{"formula": "LiSr4SiS4", "sg": "Pban", "case": "neutral S vacancy defect, S-rich", "xc": "r2SCAN", "formation energy E_f [eV]": 5.08}
{"formula": "LiMnTa2O6", "sg": "R3", "case": "neutral O vacancy defect, O-rich", "xc": "r2SCAN", "formation energy E_f [eV]": 4.99}
{"formula": "CuMg2InSe4", "sg": "Cm", "case": "neutral Cu vacancy defect, Cu-rich", "xc": "r²SCAN+rVV10", "formation energy E_f [eV]": 0.44}
{"formula": "MnRu2Ga3", "sg": "C2", "case": "neutral Mn vacancy defect, Mn-rich", "xc": "r2SCAN", "formation energy E_f [eV]": 1.59}
{"formula": "SrBi2Se4", "sg": "Pnma", "case": "neutral Bi vacancy defect, Bi-rich", "xc": "r²SCAN+rVV10", "formation energy E_f [eV]": 3.13}
{"formula": "Ca3Y4S8", "sg": "C2/m", "case": "neutral S vacancy defect, S-rich", "xc": "r2SCAN", "formation energy E_f [eV]": 5.14}
{"formula": "LuVO3 perovskite", "case": "neutral Lu vacancy defect, Lu-rich", "xc": "r2SCAN", "formation energy E_f [eV]": 5.74}
{"formula": "HgCd3Zn2Te2Se4", "sg": "P-4m2", "case": "neutral Cd vacancy, Cd-rich", "xc": "r²SCAN+rVV10", "formation energy E_f [eV]": 2.65}